According to r2SCAN, the (0001) CoNi surface (R-3m, No. 166) (d_slab = 8.0 Å) has a work function of 4.78 eV. According to SOGGA, Va_{Al}^{×} (site 1 of 3) in InGa3Al3N7 (R3m, No. 160) (42 atoms/cell) (remark: doubtful: the moment doesn't fit the electron count, so bands are partly filled on this k-mesh) has a net spin moment of the cell of 2.84 μB and a largest spin moment on one atom of 0.473 μB. According to PBEsol, BaCrO4 (I4_1/amd, No. 141) (remark: doubtful) has a hole mass (harmonic mean over directions) of 5.868 m_e. At the OFR2 level, Sn_{Al} (next to 11 Al and 1 Ni) in NiAl8 (I4/mmm, No. 139) (1-in-24 replacement) shows a density of states within about 0.4 eV of the Fermi level of 0.395 states/eV per atom. According to LDA, Va_{Sb}^{×} (11-fold site) in Cs2Sb (Pnma, No. 62) (48 atoms/cell) (remark: doubtful) has a net spin moment of the cell of 0.000 μB. According to r2SCAN, the (001) surface of RuAl12 (Im-3) (11.2 Å film) has a density of states within about 0.2 eV of the Fermi level of 0.336 states/eV per atom. At the WC level, Pt substituting for Cu (site 1 of 3) in Mg2HfCu9 (R-3m) (1 in 36) (remark: doubtful: it includes the strain energy of another functional's geometry) shows a substitution energy of -0.97 eV. According to HSE06, HfNb2Ir9 (P-3m1, No. 164) has a transverse speed of sound in a polycrystal of 3.392 km/s and an elastic Debye temperature of 455.6 K.